Computed values

At the LAK ΔSCF on r2SCAN geometries level, a Zn atom (with a share of the trapped electrons; neighbours O at 1.97, 2.01 and 2.14 Å; nearest metal Ga at 2.49 Å; 1.62 Å from the defect) at an O vacancy holding one H (charge -1; as H on metal; the missing O was bonded to 2 Ga and 1 Zn; nearest metals Ga at 1.6 Å, Zn at 1.6 Å, Ga at 1.9 Å, Zn at 3.6 Å and Ga at 3.8 Å) in am-InGaZnO4 (remark: not checked against measurements; a learned potential made the glass; metals trap two of the electrons, and in HSE06 such forms are almost never as stable as charge +1; includes a lasting rearrangement of the glass; without the cell's charged background, about 0.2 eV higher per unit of positive charge) shows a Zn 2p core-level shift (CLS) from the mean Zn binding energy in the pristine film of 0.00 eV.